Calculated properties

With r2SCAN, we obtain for substitutional Mo at the Ir site of the Σ5 (310)[001] symmetric tilt grain boundary in CsCl-type IrAl (solute swapped for an Ir atom 2.1 Å from the plane of the boundary, one per 0.85 nm² of boundary area) (remark: not checked against measurements) an impurity segregation energy with respect to a substitutional lattice site in bulk IrAl (negative if bound) of 0.98 eV.
With r2SCAN, we obtain for Cl substituting for Al at the coincidence interface of IrAl(110) with O-terminated α-quartz SiO2(0001) (one solute atom per 1.27 nm², matched at 10:6 surface cells, rotated by 0°, SiO2 strained by 1.4% and -0.6%) (remark: not checked against measurements; an idealized interface, with no sites tried inside the SiO2; the partner has distorted; the host has moments that may be an artifact; the solute relaxes over 1 Å off that site) a solute binding energy at the most stable site relative to a substitutional site in bulk IrAl, negative if bound of -3.90 eV.